Crystal; Case; Method; Remark; Shortest bond from adsorbate O to surface Mo [Å]
Si(nPr)(OMe)3 adsorbed on bare Mo(110); coverage 0.65 per nm², intact; vdW-DF2; at best metastable, as a reacted form is lower in r2SCAN+rVV10; 2.49